Computed values

Q: What does r²SCAN give for Y8Ge5Sb in I-4?
A: The magnetisation is 0.025 T and the spin polarisation at Fermi level is 41 %.

Task: estimate the r²SCAN+U result for manganese iron vanadium oxide (MnFeV₄O₁₂) in C2, No. 5.
Answer: magnetisation 0.42 T

Task: estimate the r²SCAN+rVV10 result for manganese titanium telluride (MnTi₂Te₆) in P3̄m1, No. 164.
Answer: magnetisation 0.15 T and spin polarisation at Fermi level 39 %

Q: What does r²SCAN give for intermetallic Ti₆Co₂Rh in Immm, No. 71?
A: The magnetisation is 0.027 T and the spin polarisation at Fermi level is 3 %.

Q: What does r²SCAN+U+rVV10 give for rubidium titanium chloride (RbTiCl₄) in C2/c, No. 15?
A: The magnetisation is 0.065 T.

Q: What does r²SCAN+rVV10 give for Cs2NbI2Br4 in I4/mmm?
A: The magnetisation is 0.035 T.

Q: What does r²SCAN+U give for strontium iron tungsten oxide (Sr₅Fe₄WO₁₅) in C2/m, No. 12?
A: The magnetisation is 0.31 T.

Task: estimate the r²SCAN result for CrUOSe2 in C2/m.
Answer: magnetisation 0.76 T and spin polarisation at Fermi level 100 %